DFT results

According to LDA, In₆AlSb₇ in R3 has a volume of 33.2 Å³ per atom.